[r²SCAN+rVV10] silanol-terminated SiO2(101) in the α-cristobalite structure, αOH = 4.9 OH/nm² (single silanols only), reaction O-H* + Sb(NMe2)3 → O-Sb(NMe2)2* + HNMe2 (first ligand exchange), 1.63 nm² cell: Sb-O internuclear distance across the new bond in the optimized product structure = 1.97 Å